Calculated properties

HfS3 (space group P21/m), no spin | r2SCAN+rVV10 | density 5.58 g/cm³ | cohesive energy 5.37 eV/atom [experiment: HfS3 (P21/m): density = 5.7 g/cm³]
CsLa4Ni9ZnGe10 (space group I-4m2, #119) | r2SCAN | calculated band gap 0.00 eV
Bi3SbS6 (space group Pm) | r2SCAN+rVV10 | net magnetic moment 0.00 μB per atom
NiAs-type magnesium telluride (space group P6_3/mmc, #194), H interstitial defect | r2SCAN | volume that one added H atom takes up 5.8 Å³ | change of the cell's net moment with one H atom added 0.00 μB
Ba3Y2Ge3O12 (space group Ia-3d) | HSE06 | calculated least direct gap 4.52 eV
TlGa3(BO3)4 (space group R32) | r2SCAN+rVV10 | net magnetic moment 0.00 μB per atom
orthorhombic Ba2SiO4 (space group Pnma), N on O's site | the study of a defect (r2SCAN, against HSE06's band edges) | defect's formation energy in mid-gap, under the growth that favours it 1.28 eV
KCo2O4 (space group Pmmn, #59) | r2SCAN+U | density 4.27 g/cm³
BaInAlO4 (space group P63) | r2SCAN | formation energy -2.68 eV per atom
BaCu2TeSe (space group Pnma, #62) | DD-RSH-CAM with spin-orbit coupling | calculated band gap 1.37 eV
molybdic anhydride (space group Cc, #9), H interstitial defect | the study of a defect in HSE06 (with r2SCAN's lattice and size correction) | interstitial hydrogen's donor level below the conduction-band bottom, by HSE06 1.02 eV | defect's acceptor level by HSE06, above the valence-band top 3.89 eV | defect's deepest level by HSE06, from the nearer band edge 1.02 eV | formation energy of interstitial H⁺ at the valence-band top, from H2 gas, by HSE06 -2.95 eV
Tm2GeO5 (space group Pnma, #62) | r2SCAN | volume 12.5 Å³ per atom